Crystal; Space group; System; Theory; Remark; Result
KInS; Cmcm, No. 63; (0 0 1) slab, t_film = 9.0 Å; TM; -; electron affinity 2.59 eV
zinc diarsenide; P21/c, No. 14; (0 0 1) slab, t_film = 3.9 Å; HSE12; doubtful: it includes the strain energy of another functional's geometry; E_surf 0.53 J/m²